Computed values

compound, space group, case, method, result, lab value
Co3InN, Pm-3m, -, r2SCAN, atomic volume 11.2 A^3/atom, -
GeSbTi, P4/nmm, -, r2SCAN, bulk elastic modulus 107 GPa, -
AlAsIn2Se3, Cm, -, r2SCAN+rVV10, enthalpy of formation -0.66 eV atom⁻¹, -
AgInTe3Zn, C222, -, r2SCAN, enthalpy of formation -0.42 eV atom⁻¹, -
C3H6ON2, I41/a, -, r2SCAN+rVV10, enthalpy of formation -0.35 eV atom⁻¹, -
Al3Co4Mn, Pmmm, -, r2SCAN+DMFT at 600 K with a fixed double counting, "DMFT magnetic-ion character of the band-edge states (lesser of the two edge values, 0 if there is no gap or a broad band defines it) 0.00 %", -
CoFe, Fd-3m, -, "r2SCAN+DMFT at 600 K with a fixed double counting, paramagnetic", computed paramagnetic-phase band gap from dynamical mean-field theory 0.0 eV; largest equal-time local moment along one axis in DMFT 2.43 μ_B; maximum persistent local magnetic moment along one axis in the paramagnetic state (DMFT) 1.95 μ_B, "CoFe (phase not stated): band gap = 0 eV (metallic, no gap)"
Mg2O7V2, C2/c, -, r2SCAN, net magnetic moment μ 0.00 Bohr magnetons per atom, -
MnPt2, I4_1/amd, -, r2SCAN, rigidity modulus 89 GPa; Young's modulus 232 GPa, -
CuO6Sr2Te, I4/m, -, r2SCAN+U, enthalpy of formation -2.12 eV atom⁻¹, -
Ga2GeTe, I-42d, -, a fit to the RPA's screening (on r2SCAN's bands), range-separation parameter μ 1.16 Å⁻¹, -
CdCu2SnSr, Cm, NSP calculation, r2SCAN, bulk elastic modulus 56 GPa, -
I3Sc, R-3, -, r2SCAN+rVV10, atomic volume 37.9 A^3/atom, -
γ-O5Ti3, -, -, spin-polarised G0W0 from HSE06 (with PBEsol+U's spin-orbit coupling added), exchange splitting of the conduction band minimum from G0W0 on top of HSE06 including spin-orbit coupling 0.07 eV; HSE06+G0W0 band gap with spin-orbit coupling 0.76 eV; separation between the CBM and the lowest empty d state in spin-orbit-corrected one-shot GW starting from HSE06 0.00 eV, -
Fe3Ge3Sn2, P-1, -, PBEsol+DMFT at 600 K with a fixed double counting, "DMFT magnetic-ion character of the band-edge states (lesser of the two edge values, 0 if there is no gap or a broad band defines it) 0.00 %; mean long-time local moment on iron in dynamical mean-field theory 1.39 μ_B", -
A15 Nb3Pt, -, (310) face, r2SCAN, surface energy per unit area 2.63 J/m2, -
Pb4BiFeTi4O15, Cmm2, -, r2SCAN+U, atomic volume 13.4 A^3/atom, -
Ca2O4Ru, P2_1/c, (100) face, r2SCAN, surface energy per unit area 0.93 J/m2, -
CuSbSe, Pmn2_1, (110) face, r2SCAN+rVV10, surface energy per unit area 0.44 J/m2, -
In7Sr2, P-3m1, (10-10) face, r2SCAN, work function 3.36 eV, -
double perovskite Ba2NiMoO6, Fm-3m, -, HSE06, net magnetic moment μ 0.00 Bohr magnetons per atom, -
Ga3Se, R-3m, -, r2SCAN, rigidity modulus 30 GPa; Young's modulus 77 GPa, -
CuKSe2, Pmmm, (021) face, r2SCAN+rVV10, work function 3.62 eV, -
CoTaTe2, P2_1/c, "double counting: fixed, bands: r2scan, kelvin: 600", "r2SCAN+DMFT at 600 K with a fixed double counting, paramagnetic", computed paramagnetic-phase band gap from dynamical mean-field theory 0.0 eV; m*/m_band (DMFT) 1.30; Sommerfeld constant per formula unit calculated within DMFT 5.7 mJ/(mol K²); maximum persistent local magnetic moment along one axis in the paramagnetic state (DMFT) 0.20 μ_B; largest equal-time local moment along one axis in DMFT 1.40 μ_B, -